Simulation summary

r²SCAN predicts that orthorhombic Cd₃ZnO₄(010) surface in Pmn2₁, orthorhombic (top layer O, then CdZnO, from the bulk band edges) has a conduction band minimum below the vacuum level of 5.79 eV.
r²SCAN gives orthorhombic Mg₆Sn₂Ge(001) surface in Immm, orthorhombic (top layer a half-occupied layer of Mg₂Ge, then Mg₂Sn, from the bulk band edges) a conduction band minimum below the vacuum level of 3.26 eV.
r²SCAN+U predicts that triclinic AgFe₂Mo₃O₁₂(010) surface in P-1, triclinic (top layer O, then O and AgO, from the bulk band edges) has a conduction band minimum below the vacuum level of 4.79 eV.
r²SCAN+rVV10 predicts that the (11-1) surface of AgInSeS in Cc (ending in Ag over S, from the bulk band edges) has a conduction band minimum below the vacuum level of 5.06 eV.
HSE06 predicts that orthorhombic La₇GdO₁₂(101) surface in I2₁2₁2₁, orthorhombic (top layer La, then LaGdO₆, from the bulk band edges) has a conduction band minimum below the vacuum level of 0.14 eV.
r²SCAN+rVV10 gives the (11-1) surface of BaAuSbTe3 in P21/m (ending in 2 Te over Au, from the bulk band edges) a conduction band minimum below the vacuum level of 4.15 eV.
r²SCAN predicts that monoclinic BaNi₂S₄(010) surface in P2₁/m, monoclinic (top layer a half-occupied layer of NiS₂, then BaNiS₂, from the bulk band edges) has a conduction band minimum below the vacuum level of 4.24 eV.
r²SCAN predicts that monoclinic YP₅(10-1) surface in P2₁/m, monoclinic (top layer P, then YP₂, from the bulk band edges) has a conduction band minimum below the vacuum level of 4.67 eV.
HSE06 gives trigonal CaZn₂Sb₂(10-12) surface in P-3m1, trigonal (top layer Sb, then Zn, from the bulk band edges) a conduction band minimum below the vacuum level of 3.89 eV.
r²SCAN+rVV10 gives CuPt-ordered In₂AsP(01-18) surface in R3m, rhombohedral (top layer In₂AsP, then In₂AsP, from the bulk band edges) a conduction band minimum below the vacuum level of 4.64 eV.
HSE06 gives the (110) surface of CaMoO4 in C2/m (ending in O over O and Ca, from the bulk band edges) a conduction band minimum below the vacuum level of 2.29 eV.
HSE06 gives tetragonal CdZnGe₂As₄(110) surface in I-4, tetragonal (top layer CdGeAs₂, then As, from the bulk band edges) a conduction band minimum below the vacuum level of 4.46 eV.